Computed values

With r2SCAN meta-GGA, we obtain for an O atom (bonded to 2 In and 2 Zn; 3.72 Å from the defect) at an O vacancy (charge 0; the missing O was bonded to 1 Ga and 2 Zn; nearest metals Zn at 1.6 Å, Ga at 1.6 Å, Zn at 2.1 Å, Zn at 3.3 Å and Ga at 3.3 Å) in amorphous In-Ga-Zn oxide (In:Ga:Zn = 1:1:2) (remark: not checked against measurements; a learned potential made the glass; includes a lasting rearrangement of the glass; with the core hole its sign may differ) an O 1s XPS binding energy shift (initial-state approximation) referenced to the mean of all O sites in the defect-free film of -0.33 eV and an initial-state O 1s core-level shift (CLS) from the same atom's binding energy in the pristine structure of -0.17 eV. Calculations on the bimolecular gas-phase abstraction step GeH3 + RhCl(CO)2 → GeH3Cl + Rh(CO)2 with transition-state theory with Eckart tunneling on ωB97M-V//ωB97X-D3(BJ) (remark: not checked against measurements; in ωB97M-V at 300 °C it's limited by collisions, so only an upper bound; overstated, as the saddle lies below the reactants) yield a log₁₀[k∞(100 °C)/(cm³ molec⁻¹ s⁻¹)] of -9.5, a log₁₀[k∞(200 °C)/(cm³ molec⁻¹ s⁻¹)] of -9.5, a log₁₀[k∞(300 °C)/(cm³ molec⁻¹ s⁻¹)] of -9.4 and a log₁₀[k∞(400 °C)/(cm³ molec⁻¹ s⁻¹)] of -9.4. Calculations on the etch step (*O)2SiF2 + CHF3(g) → (*O)SiF3 + *OCHF2 (CHF3 breaking the Si-O back bond; once the site has reacted with 1 HF) on amorphous SiO2 with 4.1 F per nm² (at the Si that starts bonded to F at 1.56, F at 1.57, O at 1.60 and O at 1.60 Å, whose 1.60 Å bond breaks, 1.45 nm² cell) with HSE06-D3(BJ)//r²SCAN+rVV10 with a ωB97M-V cluster correction (remark: r2SCAN+rVV10 missed its lab check on barriers; one patch of a glass that a learned potential made; one site of one small amorphous model; the surface is metastable, as it has a lower form) yield an energy barrier from the adsorbed reactants to the transition state of 2.65 eV, an ETS (relative to separated reactants) of 2.36 eV, a reverse barrier of 2.69 eV and an overall Ea (max. rise from any state to a later state) of 2.65 eV. With HSE06 hybrid DFT, we obtain for a substitutional C impurity at the B site next to a H interstitial defect in c-BN (charge +1, spin 1/2, about C3v symmetry, nucleus: C with 1 H at 1.27 Å and 3 N at 1.44 Å, part of the defect and with the most spin) a smallest-magnitude principal value of the ¹³C hyperfine tensor of 73.5 MHz, an A(¹³C) principal value (second largest in magnitude) of 73.5 MHz, a ¹³C hyperfine tensor eigenvalue with the largest absolute value of 291 MHz and a part of the ¹³C hyperfine constant a_iso due to core-electron spin polarization of -86.9 MHz. With HSE06 on r²SCAN geometries, we obtain for a Zn atom (neighbours O at 1.92, 1.98 and 2.01 Å; H at 1.75 Å; nearest metal Zn at 2.68 Å; 1.75 Å from the defect) at an O vacancy holding one H (charge -1; as H on metal; the missing O was bonded to 1 In and 3 Zn; nearest metals Zn at 2.0 Å, Zn at 2.2 Å, In at 2.2 Å, Zn at 2.4 Å and Zn at 3.2 Å) in amorphous InGaZnO_x (In/Ga/Zn molar ratio 2/1/3) (remark: such values missed their lab check; a learned potential made the glass; it may ionize in a larger cell; metals trap two of the electrons, and in HSE06 such forms are almost never as stable as charge +1) a ⁶⁷Zn C_Q of -10.1 MHz and a η (EFG) of 0.76. Calculations on a surface Si atom (bonded to Si and 2 Ge, and to Cl of the adsorbate; 0.6 Å below the adsorbate-free surface's top heavy atom) beside intact adsorbed AlCl3 on clean Si0.5Ge0.5(100)-p(2×2) with buckled dimers (coverage 0.82 × 10¹⁴ cm⁻²) with PBEsol ΔSCF on r²SCAN+rVV10 geometries (remark: its lab check passed, but had no case like this; one random arrangement of the alloy) yield a binding energy Eb of the silicon 2p3/2 level with respect to the vacuum level of the surface without adsorbates (calibrated to one measured line) of 104.93 eV and a Si 2p3/2 binding energy shift relative to the substrate peak of 0.63 eV. With harmonic transition-state theory on r²SCAN+rVV10//rev-vdW-DF2, we obtain for the reaction Hf(N(CH3)2)3(NH3)(Cp)* → Hf(HN(CH3)2)(N(CH3)2)2(NH2)(Cp)* on Hf/N-terminated HfN(100) (remark: the same calculation in rev-vdW-DF2 missed its lab check on barriers; a much lower path may exist) a lg(k_fwd/s⁻¹) at 200 °C of -5.3, a lg(k_fwd/s⁻¹) at 300 °C of -2.1, a lg(k_fwd/s⁻¹) at 400 °C of 0.2 and a decadic logarithm of the backward rate coefficient in s⁻¹ at 300 °C of -9.8. With r²SCAN+rVV10, we obtain for the band of the antisymmetric N-H stretch of NH2 bonded to Si (the lower in wavenumber of 2 such; one mode per cell) at the reacting site before the step N-H* + HfCl4 → N-HfCl3* + HCl on a-Si3N4 with NH2 and NH surface densities of 4.3 and 4.3 nm⁻² (cell area 1.2 nm²) (remark: one small patch, and a learned potential made the glass) an avg. bond length (stretching bonds) of 1.015 Å and an interatomic force constant along the bond axis, from the Cartesian Hessian of 40.8 eV/Å². Calculations on an O atom (bonded to 3 Ga at 1.88 to 1.89 Å) in amorphous InGaZnO_x (In/Ga/Zn molar ratio 2/3/1) (pristine structure from quench run 3) with HSE06 on r²SCAN geometries (remark: such values missed their lab check; a learned potential made the glass) yield a ¹⁷O quadrupole coupling C_Q (eQV_zz/h) of 5.77 MHz. With TASK on r²SCAN geometries, we obtain for InAlP2 (P-4m2) with 1.56% of the P sites occupied by O (3.4×10²⁰ cm⁻³) (chemically ordered alloy, periodic neutral impurities, r2SCAN lattice of the undoped host, spin-orbit coupling neglected) (remark: not checked against measurements) a calculated mean energy of the lowest majority-channel dopant-induced gap band relative to the valence-band maximum of 0.53 eV, a calculated lower edge of the lowest majority-spin in-gap impurity band relative to the VBM of 0.37 eV, a calculated EIB,top − E_VBM for the lowest majority-spin in-gap impurity band of 0.58 eV, a filling fraction of the lowest in-gap impurity band in the majority spin channel of 100 %, an O weight of the lowest majority-spin impurity band in the band gap of 12 % and an oxygen-neighbour weight of the lowest majority-spin impurity band in the gap of 37 %. Calculations on an N atom (bonded to 1 Si at 1.88 Å and 3 Ga at 1.89 to 1.97 Å; bonded to the added Si; 1.6 Å into the GaN from the interface at the Ga face (0001) of GaN) at a Ga dangling bond (backed by three N) with Si in place of the Ga (charge 0; 0.6 Å into the GaN from the interface at the Ga face (0001) of GaN) in a stack of SiO2/GaN (polar faces) with HSE06 ΔSCF (remark: atoms' shifts narrowly missed their lab check; one small model of the interface) yield a N 1s core-level shift relative to the same atom in the defect-free structure of 0.12 eV. With harmonic transition-state theory on RPBE//rev-vdW-DF2, we obtain for the reaction HCOOH* → COOH* + H* on Ir(211) precovered with 1.6 (EtCp) per nm² (1.82 nm² cell) a lg(k_fwd/s⁻¹) at 200 °C of 9.8, a lg(k_fwd/s⁻¹) at 300 °C of 10.3, a lg(k_fwd/s⁻¹) at 400 °C of 10.7 and a base-10 logarithm of the per-site reverse rate constant in s⁻¹ at 300 °C and unit coverages of 0.7. Calculations on an In atom (bonded to 6 O at 2.08 to 2.44 Å) (the lower in coupling of 2 such) in amorphous In-Ga oxide (In:Ga = 2:1) (defect-free, quenched sample 6) with r2SCAN meta-GGA (remark: such values missed their lab check, which had only other elements; a learned potential made the glass) yield an indium-115 quadrupolar coupling C_Q of 243 MHz and a η (EFG) of 0.69. Calculations on a substitutional Al impurity at the Hf site next to a substitutional Y impurity at the Hf site in ferroelectric orthorhombic HfO2 (charge -1, spin 1/2, about C1 symmetry, nucleus: Y with 7 O at 2.13 to 2.56 Å, part of the defect, 2.56 Å from the atom with the most spin) with HSE06 hybrid DFT (remark: this charge is never the stable one; the electron may be partly the host's own) yield an atomic spin population (Voronoi partitioning) of 0.002 electrons, an atomic p spin population ρp (PAW sphere) of 0.003 electrons and a f-projected spin magnetization within the atom's PAW sphere of 0.001 electrons. With HISS, we obtain for a substitutional Os impurity at the Ti site in rutile (TiO2) (total magnetization (μB): 2 for q = 0, 1 for q = -1) (remark: depends on the cell's size) a mass-weighted lattice relaxation ΔQ between the 0 and -1 charge states of 1.25 amu^½ Å and a maximum displacement of any atom between the q = 0 and q = -1 geometries of 0.08 Å. Calculations on the band of the symmetric Al-O stretch of O bonded to three Al (mixed with the rock of CH3 bonded to Al; one mode per cell) at the reacting site after the step O-SiMe3* + AlMe3 → O-AlMe2* + SiMe4 (earlier: SiMe3(NMe2) binds at O-H and loses NMe2 as HNMe2) on hydroxylated α-Al2O3(0001), with 15.3 bridging OH per nm² (1.4 nm² cell) with rev-vdW-DF2 (remark: not checked against measurements; the product may have lower forms; less sure, as it couples to atoms that were held) yield an IR band intensity per simulation cell (electric field along the surface normal) of 0.5 km/mol. With TASK, we obtain for the Si3≡Si• center with its central Si replaced by B near the interface between Al2O3 and Si(001) (0.9 Å below the upper Al2O3/Si(001) interface (interface 1), in the Si) (remark: one site in one model; the same calculation in HSE06 missed its lab check) a 0/-1 CTL with respect to the VBM of Si of 0.70 eV. With rev-vdW-DF2//r²SCAN+rVV10, we obtain for the removal of one surface atom as Rh(g) on initially bare Rh(100), after adsorbing 3.5 I per nm² (1.15 nm² cell) (remark: not checked against measurements; an upper bound; r2SCAN+rVV10's magnetism here may be an artefact) an E_removal (easiest site found, any ligands from the surface) of 6.74 eV. With r2SCAN meta-GGA, we obtain for a W interstitial defect in RhSi (Pnma) (remark: not checked against measurements; it pushes an atom of Rh off its site) a W defect formation energy (reference: elemental bulk W) of 4.75 eV. With HSE06 on r²SCAN+rVV10 geometries, we obtain for Pca2₁ HfO2 with 12.5% Sc on cation sites, compensated by vacancies on 3.12% of O sites (film orientation (001), biaxial strain -2%, one Hf28Sc4O62 SQS, switching path: uniform, via tetragonal) (remark: the tetragonal structure is distorted) a calculated band gap (at the transition state) of 5.8 eV. Calculations on the reaction Ru(Me-amd)* → Ru* + Me-amd* on Al/Ru-terminated RuAl(110) (Me-amd: N,N'-dimethylacetamidinate) with r²SCAN+rVV10//rev-vdW-DF2 (remark: the same calculation in rev-vdW-DF2 missed its lab check; the slab's lower magnetic state isn't used) yield an energy barrier for the surface reaction from the adsorbed initial state of 0.74 eV. Calculations on a C atom (bonded to 3 H and C; one of 4 alike) of intact adsorbed Hf(NEtMe)4 on amorphous InGaZnO4 with 6.9 OH groups/nm² (coverage 0.43 × 10¹⁴ cm⁻²) with r²SCAN ΔSCF on r²SCAN+rVV10 geometries (remark: its lab check passed, but had no case like this; one small patch, and a learned potential made the glass; the surface is metastable, as it has a lower form; at best metastable, as a reacted form is lower) yield a binding energy Eb of the carbon 1s level with respect to the vacuum level of the surface without adsorbates (calibrated to one measured line) of 289.80 eV. With HSE06 hybrid DFT, we obtain for a substitutional C impurity at the O site next to a substitutional Y impurity at the Hf site in HfZrO4 (Pc) (polar orthorhombic phase, Hf and Zr in alternate (001) planes, charge 0, spin 1/2, on the O site with 2 Hf and 2 Zr at a mean 2.19 Å, about C1 symmetry, nucleus: O with 2 Zr at 1.99 to 2.15 Å and 1 Y at 2.25 Å, 2.62 Å from the atom with the most spin) (remark: this charge is never the stable one) an oxygen-17 hyperfine interaction tensor eigenvalue closest to zero of -12.0 MHz, an intermediate-magnitude principal value of the ¹⁷O hyperfine tensor of -12.2 MHz, a principal component of A(¹⁷O) with the largest absolute value of -27.8 MHz and a core spin-polarisation contribution to A_iso(¹⁷O) of 3.87 MHz. Calculations on amorphous Zr2Al2O7 with one added Mo atom (charge q = +3, EF − E_VBM = Eg/2, mean of the per-cell minimum-energy sites) with r2SCAN meta-GGA (remark: not checked against measurements; a learned potential made the glass) yield a solution energy with respect to elemental bulk Mo of 0.53 eV.